Calculated properties

Compound & Space group & Functional & Density of states at the Fermi level with spin-orbit coupling [per eV per atom] & SOC-corrected cohesive energy [eV per atom] \\
\hline
Hf$_3$Zr$_2$Fe$_2$ & C2/m, no. 12 & DFT (r2SCAN) & 0.95 & 5.53 \\